| formula | space group | system | theory | remark | result |
|---|---|---|---|---|---|
| hexagonal rhenium iron boride Re2FeB | P63/mmc, no. 194 | - | r²SCAN | - | incompressibility 240 GPa |
| tetragonal Au2Ga2O4Si | P-4, no. 81 | - | r²SCAN | - | E_f -1.4 eV/atom |
| HfTi2Mn8Zn | Cm | - | r²SCAN | - | cell volume per atom 15 Å³/atom |
| hexagonal Ti-Mo-Be compound TiMoBe4 | P63/mmc, no. 194 | - | GGA-PBEsol | - | E_f -0.2 eV/atom |
| CaSc5Mn3 | P2/m | - | r²SCAN | - | maximum local moment m_max 3.33 μ_B; magnetization 0.08 T; magnitude of the spin polarization at the Fermi level 15 % |
| tetragonal strontium chromium ruthenium oxide Sr2CrRuO6 | P4/mcc, no. 124 | - | r2SCAN+U | - | net magnetization μ_0M due to spin canting 7.1 mT |
| tetragonal strontium vanadium oxide Sr3VO5 | P4/nmm, no. 129 | - | r2SCAN+U | the magnetic order is undecided | net spin moment 0.0 μB/atom |
| MnRhZrO5 | R3m | - | r2SCAN+U | - | E_f -2.1 eV/atom |
| triclinic Sr-Ag-Bi compound SrAg5Bi3 | P1, no. 1 | - | r²SCAN | - | net spin moment 0.0 μB/atom |
| trigonal lithium zinc scandium sulfide LiZn2ScS4 | P-3m1, no. 164 | - | r2SCAN+rVV10 | - | E_f -1.5 eV/atom |
| orthorhombic iron palladium silicide FePdSi | Pnma, no. 62 | (101) surface plane | r²SCAN | - | surface energy γ 1.6 J m⁻² |
| W3Ge2 | P4/mbm | - | r²SCAN | - | cell volume per atom 15 Å³/atom |
| tetragonal holmium chromium oxide Ho2Cr2O7 | I41/a, no. 88 | - | r2SCAN+U | - | incompressibility 216 GPa |
| monoclinic niobium gallium boride NbGa3B2 | Pm, no. 6 | - | r²SCAN | - | cell volume per atom 14 Å³/atom |
| monoclinic Mg3N5PSi | P21, no. 4 | - | r2SCAN+rVV10 | - | calculated density 3.14 g/cc; ΔE vs. competing phases 10 meV/atom; cohesive energy (E_coh) 5.04 eV/atom |
| rhombohedral scandium niobium nitride Sc3NbN4 | R-3m, no. 166 | - | r²SCAN | - | E_f -2.0 eV/atom |
| tetragonal CrFe3Ga4O12P4Sr8 | P-42m, no. 111 | - | r²SCAN | - | E_f -2.1 eV/atom |
| 2H-LiNbS2 | P63/mmc, no. 194 | - | r2SCANh | - | ΔE_rxn for hydrolytic decomposition yielding H2S -0.28 eV per H₂O |
| SrV3NSe4 | Pmmn | - | r2SCAN+rVV10 | - | calculated density 5.32 g/cc; ΔE vs. competing phases 94 meV/atom; cohesive energy (E_coh) 4.91 eV/atom |
| monoclinic As2SeZn4 | P2/m, no. 10 | - | r2SCAN+rVV10 | - | calculated density 5.55 g/cc; ΔE vs. competing phases 57 meV/atom; cohesive energy (E_coh) 2.54 eV/atom |
| wurtzite MnO | - | - | r2SCAN+U | - | calculated minimum direct band gap 1.12 eV |
| trigonal ruthenium iridium selenide RuIrSe4 | P-3m1, no. 164 | - | r2SCAN+rVV10 | - | calculated density 7.91 g/cc; ΔE vs. competing phases 258 meV/atom; cohesive energy (E_coh) 4.41 eV/atom; density of states at the Fermi energy 0.55 per eV per atom |
| rhombohedral molybdenum technetium oxide Mo4TcO14 | R-3m, no. 166 | - | r2SCAN+U | - | maximum local moment m_max 0.90 μ_B; magnetization 0.00 T; magnitude of the spin polarization at the Fermi level 0.00 %; energy gain of the FM state over the most stable alternative spin configuration -130 meV per magnetic atom |
| monoclinic scandium oxide Sc3O5 | Pc, no. 7 | - | r²SCAN | - | E_f -3.5 eV/atom |